Calculated properties

Calculations on LiNbSe2 in P63/mmc, hexagonal with HSEsol yield a net spin moment of 0.0 μ_B/atom. Calculations on BeCN2 in Pbcm with DFT-r2SCAN yield a net spin moment of 0.0 μ_B/atom. Calculations on NaNbF6 in Fm-3m with DFT-r2SCAN yield a net spin moment of 0.0 μ_B/atom. With DFT-PBE, we obtain for HoCdIO6 in P-31c, trigonal (remark: 4f moments left out) a net spin moment of 0.0 μ_B/atom. With DFT-r2SCAN, we obtain for LaZn2Ga2 in I4/mmm, tetragonal a net spin moment of 0.0 μ_B/atom. With DFT-PBE, we obtain for Ba2HfSnO6 in Fm-3m, cubic a net spin moment of 0.0 μ_B/atom. With r²SCAN+rVV10, we obtain for tungsten diselenide in C2/m, monoclinic a net spin moment of 0.0 μ_B/atom. Calculations on SrNiF4 in Cmc21, orthorhombic with r²SCAN+U yield a net spin moment of 0.0 μ_B/atom. Calculations on KLaHf2S6 in Cm with DFT-r2SCAN yield a net spin moment of 0.0 μ_B/atom. With DFT-HSE06, we obtain for CsHgCl3 in P4/mmm, tetragonal a net spin moment of 0.0 μ_B/atom. Calculations on iron(II) fluoride in C2/m, monoclinic with r²SCAN+U+rVV10 yield a net spin moment of 0.4 μ_B/atom. As measured, FeF2 (amorphous) has a saturation moment per atom of 1.3 μB (film, approximate; saturated at high field, below 21 K, magnetization). With r²SCAN+rVV10, we obtain for LuCrSe3 in Fddd, orthorhombic a net spin moment of 0.6 μ_B/atom. With r²SCAN+U, we obtain for MgMnF6 in R-3, rhombohedral a net spin moment of 0.4 μ_B/atom. Calculations on Cs3NiCoO5 in P21/m, monoclinic with DFT-r2SCAN (remark: the magnetic order is undecided) yield a net spin moment of 0.1 μ_B/atom. Calculations on monoclinic potassium hexabromotellurate with r²SCAN+rVV10 yield a net spin moment of 0.0 μ_B/atom. Calculations on RbU2O6 in Ima2, orthorhombic with DFT-r2SCAN yield a net spin moment of 0.0 μ_B/atom.